DFT results

crystal & system & method & remark & ⁷⁵As NQCC [MHz] \\
\hline
GaAs (gallium monoarsenide) & substitutional Sn on the Ga site complexed with a Ga monovacancy, charge -1, spin 1/2, about C1 symmetry, nucleus: As with 4 Ga at 2.45 to 2.48 Å, 4.07 Å from the atom with the most spin, the lower in isotropic coupling's size of 2 such & r2SCAN on HSE06 geometries & probably depends on the cell's size; sensitive to the k-mesh; rough, as it's sensitive to the k-mesh & 8.25 \\